1. H2O on hydroxylated SrO-terminated tetragonal SrTiO3(001) with 3.3 μ2-OH (Sr–OH–Sr) and 3.3 lattice OH per nm², intact molecule, surface coverage 0.83 nm^-2: r2SCAN+rVV10 (remark: the real surface's reconstruction is left out; the surface is metastable, as it has a lower form) deformation energy of the surface 0.23 eV, molecular deformation energy on adsorption 0.08 eV, interaction energy (E_int) of the distorted fragments, adsorbate and surface -1.25 eV, E_c^nl contribution to E_ads -0.11 eV, zero-point vibrational energy difference upon adsorption 0.09 eV, largest harmonic wavenumber of the adsorbed species 3847 1/cm
2. CO/Si(111):CH3, with each top-layer Si bonded to a single CH3, intact molecule, surface coverage 0.87 nm^-2: r2SCAN+rVV10 deformation energy of the surface 0.00 eV, molecular deformation energy on adsorption 0.00 eV, interaction energy (E_int) of the distorted fragments, adsorbate and surface -0.10 eV, E_c^nl contribution to E_ads -0.07 eV, zero-point vibrational energy difference upon adsorption 0.01 eV, largest harmonic wavenumber of the adsorbed species 2188 1/cm
3. adsorption system of CF3CH2OH on hydroxylated Al2O3(0001) (α phase), 15.3 bridging OH nm^-2, intact molecule, surface coverage 0.73 nm^-2: r2SCAN+rVV10 deformation energy of the surface 0.08 eV, molecular deformation energy on adsorption 0.06 eV, interaction energy (E_int) of the distorted fragments, adsorbate and surface -1.04 eV, E_c^nl contribution to E_ads -0.24 eV
4. Ta(NMe2)5 adsorbed on Ru(0001), with a full layer of H in fcc hollows, intact molecule, surface coverage 0.99 nm^-2: r2SCAN+rVV10 (remark: at best metastable, as a reacted form is lower in r2SCAN+rVV10) deformation energy of the surface 0.01 eV, molecular deformation energy on adsorption 0.02 eV, interaction energy (E_int) of the distorted fragments, adsorbate and surface -1.00 eV, E_c^nl contribution to E_ads -0.86 eV